First-principles data

CoMnSe<sub>2</sub> in Pmc2<sub>1</sub>, orthorhombic was studied in r2SCAN+rVV10, where its calculated band gap equals 0.3 eV.
Within HSE06 hybrid DFT, RaBa<sub>2</sub>AsAt<sub>3</sub> in Pmmm, orthorhombic is found to have a calculated band gap of 1.7 eV.
Within r2SCAN meta-GGA, Ca<sub>2</sub>Al<sub>2</sub>O<sub>5</sub> in Pbam, orthorhombic is found to have a calculated band gap of 3.6 eV.
Within r2SCAN meta-GGA, BaCr<sub>2</sub>OS<sub>2</sub> in P4/mmm, tetragonal is found to have a calculated band gap of 0.0 eV.
AlBO<sub>3</sub> in C2/m, monoclinic was studied in HSE06 hybrid DFT, where its calculated band gap equals 8.0 eV.
Within r2SCAN meta-GGA, MnRuSi in P-62m is found to have a calculated band gap of 0.0 eV.
In the lab, LiGaO2 (orthorhombic, Pna21) shows a band gap of 5.6 eV. Within DD-RSH-CAM with spin-orbit coupling, LiGaO<sub>2</sub> in P4<sub>1</sub>2<sub>1</sub>2, tetragonal is found to have a calculated band gap of 7.2 eV.
Within r2SCAN+rVV10, BeSbF5 in P4/n is found to have a calculated band gap of 5.8 eV.
Within DFT (PBE), PbCr<sub>2</sub>O<sub>4</sub> in Fd-3m, cubic is found to have a calculated band gap of 0.9 eV.
CsLu<sub>3</sub>O<sub>4</sub>F<sub>2</sub> in P-3m1, trigonal was studied in HSEsol, where its calculated band gap equals 3.8 eV.
Within r2SCAN+rVV10, CsVH3 in P63/mmc is found to have a calculated band gap of 2.3 eV.
Within r2SCAN+rVV10, MgGeF<sub>6</sub> in R-3, rhombohedral is found to have a calculated band gap of 7.2 eV.